Simulation summary

Zn₃RhLa₂Ge₄ [P-4m2] by r2SCAN meta-GGA → free-carrier plasma energy without interband screening 3.84 eV, minimum principal-axis bare plasma energy ħω_p,min 3.15 eV, lowest plasmon excitation energy 14.51 eV, plasmonic FOM (−Re ε/Im ε) at 633 nm 0.24, opaque-surface solar absorptance α_sol 39 %, light transmittance τ_v of a 10 nm layer 22 %